Crystal, Symmetry, Functional, Mean atomic volume [Å3/atom]
Ni2GaSi, P21, DFT (r2SCAN), 11.6